Ni2InS3 in Pc | DFT-r2SCAN | normalized first moment of the occupied S 3p projected density of states about EF: -4.45 eV
Ga1 S2 Y3 in Immm | DFT-r2SCAN | normalized first moment of the occupied S 3p projected density of states about EF: -4.86 eV
As3 Ge1 La8 Te4 in R-3m | r2SCAN+rVV10 | normalized first moment of the occupied Ge 4p projected density of states about EF: -1.42 eV | As 4s electron count per atom (filled states): 1.5 | normalized first moment of the occupied As 4s projected density of states about EF: -10.53 eV | As 4p electron count per atom (filled states): 3.8 | normalized first moment of the occupied As 4p projected density of states about EF: -2.54 eV | Te 5s electron count per atom (filled states): 1.6
As3 Ge1 Se4 Y8 in R-3m | DFT-r2SCAN | normalized first moment of the occupied As 4s projected density of states about EF: -11.43 eV | As 4p electron count per atom (filled states): 4.0 | normalized first moment of the occupied As 4p projected density of states about EF: -3.29 eV | Se 4p electron count per atom (filled states): 4.7 | normalized first moment of the occupied Se 4p projected density of states about EF: -4.82 eV
Br6 Ir1 Pb1 in C2/m | r2SCAN+rVV10 | normalized first moment of the occupied Br 4p projected density of states about EF: -2.43 eV
As1 Bi1 La4 Sb2 in P2/m | r2SCAN+rVV10 | normalized first moment of the occupied Bi 6p projected density of states about EF: -1.59 eV | Sb 5s electron count per atom (filled states): 1.5 | normalized first moment of the occupied Sb 5s projected density of states about EF: -8.44 eV | Sb 5p electron count per atom (filled states): 3.8 | normalized first moment of the occupied Sb 5p projected density of states about EF: -1.62 eV | As 4s electron count per atom (filled states): 1.6
As2 La1 Mn1 Ru1 in I-4m2 | DFT-r2SCAN | normalized first moment of the occupied Ru 4d projected density of states about EF: -2.64 eV | As 4s electron count per atom (filled states): 1.5 | normalized first moment of the occupied As 4s projected density of states about EF: -11.90 eV | As 4p electron count per atom (filled states): 3.6 | normalized first moment of the occupied As 4p projected density of states about EF: -4.10 eV
La3 P1 Te2 in C2/m | r2SCAN+rVV10 | normalized first moment of the occupied Te 5s projected density of states about EF: -11.96 eV | Te 5p electron count per atom (filled states): 4.4 | normalized first moment of the occupied Te 5p projected density of states about EF: -3.70 eV
K1 Pa1 S2 in R-3m | r2SCAN+rVV10 | normalized first moment of the occupied S 3p projected density of states about EF: -4.22 eV
Ge2 La6 Si1 Te3 in C2/m | r2SCAN+rVV10 | normalized first moment of the occupied Te 5p projected density of states about EF: -2.90 eV
Bi1 Eu1 Li1 in Pnma | r2SCAN+rVV10 | normalized first moment of the occupied Bi 6p projected density of states about EF: -2.42 eV
As2 Ge1 La4 Te1 in P2/m | r2SCAN+rVV10 | normalized first moment of the occupied Te 5s projected density of states about EF: -11.49 eV | Te 5p electron count per atom (filled states): 4.4 | normalized first moment of the occupied Te 5p projected density of states about EF: -3.24 eV